HSE06 hybrid DFT run on KAlMo2O8 (P-3m1, #164) finished: ε∞ = 2.87, refractive index (RI) = 1.69, refractive index anisotropy (Δn) = 0.033, sub-gap reflectivity R = 0.066, electronic polarizability = 17.2 Å³ per formula unit
r2SCAN meta-GGA run on NaBS2 (R-3c) finished: ε∞ = 3.86, ε_ionic = 4.91, refractive index (RI) = 1.96, refractive index anisotropy (Δn) = 0.357, sub-gap reflectivity R = 0.106, electronic polarizability = 9.53 Å³ per formula unit
r2SCAN meta-GGA run on K4UO2(PO4)2 (P42/nmc, #137) finished: ε∞ = 2.67, ε_ionic = 5.16, refractive index (RI) = 1.63, refractive index anisotropy (Δn) = 0.065, sub-gap reflectivity R = 0.058, electronic polarizability = 24.1 Å³ per formula unit
r2SCAN and r2SCAN+rVV10 run on SrCa8Bi6 (R-3, #148) finished: ε∞ = 8.58, ε_ionic = 6.06, refractive index (RI) = 2.93, refractive index anisotropy (Δn) = 0.172, sub-gap reflectivity R = 0.241, electronic polarizability = 92.3 Å³ per formula unit
r2SCAN meta-GGA run on YZrF7 (P21, #4) finished: ε∞ = 2.22, ε_ionic = 5.62, refractive index (RI) = 1.49, refractive index anisotropy (Δn) = 0.012, sub-gap reflectivity R = 0.039, electronic polarizability = 9.63 Å³ per formula unit
r2SCAN and r2SCAN+rVV10 run on InGaCl4 (Pnma, #62) (remark: has imaginary modes) finished: ε∞ = 3.33, refractive index (RI) = 1.82, refractive index anisotropy (Δn) = 0.051, sub-gap reflectivity R = 0.085, electronic polarizability = 17.8 Å³ per formula unit, highest longitudinal-optic (LO) polar mode frequency = 396 cm^-1
HSE06 hybrid DFT run on Zn2Sn3O8 (C2/m, #12) finished: ε∞ = 3.71, refractive index (RI) = 1.93, refractive index anisotropy (Δn) = 0.134, sub-gap reflectivity R = 0.100, electronic polarizability = 18.2 Å³ per formula unit
HSE06 hybrid DFT run on BaMgMo2O8 (P-3m1, #164) finished: ε∞ = 2.87, refractive index (RI) = 1.70, refractive index anisotropy (Δn) = 0.076, sub-gap reflectivity R = 0.067, electronic polarizability = 18.5 Å³ per formula unit